GFN1-xTB (tight binding) run on rhombohedral Ga3Al2As4Sb (No. 160), +1.6% biaxial strain in the (0001) plane finished: E_strain = 4.352 meV/atom, mean in-plane stress (negative in compression) = 1.778 GPa
GFN1-xTB (tight binding) run on orthorhombic Al3PAs2 (No. 44), +2% uniaxial strain along [100] finished: E_strain = 2.220 meV/atom, uniaxial stress (+ tensile, − compressive) = 1.621 GPa
EAM (force field) run on orthorhombic PtCu4 (No. 71), +0.8% biaxial strain in the (001) plane (remark: doubtful: it relaxed to a cell whose proportions differ from the given one's by over 8%) finished: E_strain = 1.143 meV/atom, mean in-plane stress (negative in compression) = 1.902 GPa
PBE+D3(BJ) run on monoclinic Bi3SbTe6 (No. 8), -1% biaxial strain in the (100) plane finished: E_strain = 1.363 meV/atom, mean in-plane stress (negative in compression) = -0.665 GPa
SevenNet-0 (machine-learned potential) run on monoclinic NiAgCu2 (No. 3), +1.5% biaxial strain in the (001) plane finished: E_strain = 3.673 meV/atom, mean in-plane stress (negative in compression) = 2.849 GPa
MACE-MPA-0 (machine-learned potential) run on Ni4GeSi3 (R3), -1.2% uniaxial strain along [1-100] finished: E_strain = 0.922 meV/atom, uniaxial stress (+ tensile, − compressive) = -2.144 GPa
PBEsol run on rhombohedral ordered CdSe0.25Te0.75 (No. 160), +3% biaxial strain in the (10-10) plane, other dimensions held finished: E_strain = 15.74 meV/atom, mean in-plane stress (negative in compression) = 2.586 GPa
PBEsol run on tetragonal Fe6PtCo (No. 123), +3% biaxial strain in the (110) plane (remark: doubtful) finished: E_strain = 16.22 meV/atom
CHGNet 0.3.0 (machine-learned potential) run on orthorhombic InGaPSb (No. 25), -1% biaxial strain in the (001) plane (remark: doubtful: it relaxed to a cell whose proportions differ from the given one's by over 8%) finished: E_strain = 0.583 meV/atom, mean in-plane stress (negative in compression) = -0.311 GPa
PET-OMat-S (machine-learned potential) run on tetragonal ordered Ge0.5Si0.5O2 (No. 113), +2.4% biaxial strain in the (001) plane finished: E_strain = 10.32 meV/atom, mean in-plane stress (negative in compression) = 7.333 GPa
PET-MAD-S 1.6 (machine-learned potential) run on Ge5SiN8 (I-4), +2.4% biaxial strain in the (001) plane finished: E_strain = 11.47 meV/atom, mean in-plane stress (negative in compression) = 7.019 GPa
PBEsol run on ZrTiS2Se2, isolated sheet, +2% uniaxial strain along a shortest lattice vector finished: E_strain = 2.238 meV/atom, uniaxial membrane stress (negative in compression) = 1.218 N/m
MACE-MPA-0+D3(BJ) (machine-learned potential) run on Mo2SSe3 (Pmn21), -2.4% biaxial strain in the (001) plane, other dimensions held finished: E_strain = 18.88 meV/atom, mean in-plane stress (negative in compression) = -6.729 GPa
PBEsol run on monoclinic Na2MgGeO4 (No. 12), +3% biaxial strain in the (001) plane, other dimensions held finished: E_strain = 13.89 meV/atom, mean in-plane stress (negative in compression) = 7.044 GPa
PBEsol run on monoclinic InGaAl4N6 (No. 8), +1.6% biaxial strain in the (100) plane, other dimensions held finished: E_strain = 7.439 meV/atom, mean in-plane stress (negative in compression) = 6.531 GPa
r2SCAN+D4 run on trigonal Mg3SeTe2 (No. 156), +1% biaxial strain in the (0001) plane finished: E_strain = 1.375 meV/atom, mean in-plane stress (negative in compression) = 0.741 GPa
SevenNet-0 (machine-learned potential) run on orthorhombic RuCoAl (No. 63), +3% biaxial strain in the (001) plane finished: E_strain = 17.90 meV/atom, mean in-plane stress (negative in compression) = 6.959 GPa
SevenNet-0 (machine-learned potential) run on trigonal In2Al4AsPSb4 (No. 156), +3.38% shear strain between [1-100] and [11-20] finished: E_strain = 1.840 meV/atom, shear stress σs = 0.593 GPa
r2SCAN run on SnMgO2, isolated sheet, +3% uniaxial strain along a shortest lattice vector finished: E_strain = 3.714 meV/atom, uniaxial membrane stress (negative in compression) = 1.087 N/m
MACE-MPA-0+D3(BJ) (machine-learned potential) run on rhombohedral ordered Ge0.5Si0.5N (No. 160), +2% biaxial strain in the (0001) plane finished: E_strain = 9.742 meV/atom, mean in-plane stress (negative in compression) = 5.889 GPa
PBE run on trigonal Hg5Zn3S7Se (No. 156), -1.5% biaxial strain in the (11-20) plane, other dimensions held finished: E_strain = 4.788 meV/atom, mean in-plane stress (negative in compression) = -2.018 GPa
SevenNet-l3i5 (machine-learned potential) run on monoclinic PbGe2SiO8 (No. 5), +0.5% uniaxial strain along [100] finished: E_strain = 0.024 meV/atom, uniaxial stress (+ tensile, − compressive) = 0.093 GPa
PET-OMat-S (machine-learned potential) run on ZnCdP2S6, sheet, -2% biaxial strain in its plane finished: E_strain = 6.894 meV/atom, mean normal membrane stress (tension positive) = -1.761 N/m
PET-OMat-S (machine-learned potential) run on trigonal HfZrNbN3 (No. 164), -3% biaxial strain in the (0001) plane finished: E_strain = 22.77 meV/atom, mean in-plane stress (negative in compression) = -10.92 GPa